First-principles data

rhombohedral B3AlNSb3 (R3m) by PET-OMAD-S (machine-learned potential) => formation enthalpy 0.62 eV per atom
monoclinic LiAuP2 (C2/m) by r²SCAN+rVV10 (remark: doubtful: it includes the strain energy of another functional's geometry) => formation enthalpy -0.37 eV per atom
hexagonal BaCuGe (P6_3/mmc) by DFT (LDA) => formation enthalpy -0.36 eV per atom
tetragonal Ba3Ti2O7 (I4/mmm) by DFT-PBEsol => formation enthalpy -3.15 eV per atom
tetragonal ZnAl2SnN4 (I-42m) by r²SCAN+SOC => formation enthalpy -0.83 eV per atom
rhombohedral YOsH6 (R-3m) by DFT (LDA) => formation enthalpy -0.32 eV per atom
ScNaO2 (R-3m) by DFT-r2SCAN => formation enthalpy -2.87 eV per atom
orthorhombic RbKAgTiOF5 (Imm2) by DFT-HSE06 => formation enthalpy -2.81 eV per atom
rhombohedral Sr3LaY3O9 (R3) by DFT-r2SCAN => formation enthalpy -3.43 eV per atom
rhombohedral Ti2SnC (R3m) by vdW-DF2 => formation enthalpy -0.59 eV per atom
monoclinic Cs2Rb2I3Br (Cm) by DFT-PBEsol => formation enthalpy -1.70 eV per atom
La6IrO12 (R-3) by DFT-HSE06 (remark: doubtful: it includes the strain energy of another functional's geometry) => formation enthalpy -2.96 eV per atom
monoclinic Ac2YTl3Te6 (C2/m) by DFT-PBEsol => formation enthalpy -1.05 eV per atom
tetragonal Mg5STe4 (I-4) by DFT-HSE06 => formation enthalpy -1.13 eV per atom
AlNbO4 (F-43m) by mBEEF => formation enthalpy -3.14 eV per atom
tetragonal Cs2SnF3Br (I4mm) by SevenNet-0 (machine-learned potential) => formation enthalpy -2.30 eV per atom
Ca2AgAuO4 (C2/m) by DFT-r2SCAN => formation enthalpy -1.75 eV per atom
tetragonal NbFePt2 (P4/mmm) by PET-OMat-S (machine-learned potential) => formation enthalpy -0.45 eV per atom
trigonal TaCrSiC3 (P3m1) by DFT-r2SCAN => formation enthalpy 0.06 eV per atom
monoclinic Ba2CaC3N6 (C2/m) by DFT-PBEsol => formation enthalpy -0.89 eV per atom
rhombohedral Ga2As2STe5 (R3m) by DFT-r2SCAN (remark: doubtful: it includes the strain energy of another functional's geometry) => formation enthalpy -0.12 eV per atom
LaScS2 (P4/mmm) by rev-vdW-DF2 => formation enthalpy -2.03 eV per atom
monoclinic Ca2AgInS4 (Cm) by DFT-r2SCAN => formation enthalpy -1.37 eV per atom
monoclinic Si2AsN3 (P2_1) by rev-vdW-DF2 (remark: doubtful: it includes the strain energy of another functional's geometry) => formation enthalpy -0.18 eV per atom
tetragonal Hf4Al (I4/m) by optB88-vdW => formation enthalpy -0.13 eV per atom
Pd5Sn7 (I4mm) by SG4 => formation enthalpy -0.51 eV per atom
CsRbTeF6 (P3) by PBEsol+D3(BJ) (remark: doubtful: it includes the strain energy of another functional's geometry) => formation enthalpy -2.56 eV per atom
PbCdS2 (C2/m) by r²SCAN+rVV10 => formation enthalpy -0.75 eV per atom
tetragonal Ba2Ga (I4/mmm) by DFT-HSE06 => formation enthalpy -0.27 eV per atom
monoclinic BaIn2Te3Se (C2) by r²SCAN+SOC => formation enthalpy -1.02 eV per atom
tetragonal MgZrN2 (I4_1/amd) by WC (remark: doubtful: it includes the strain energy of another functional's geometry) => formation enthalpy -1.52 eV per atom
orthorhombic TiNbNi (Ima2) by DFT-PBEsol => formation enthalpy -0.26 eV per atom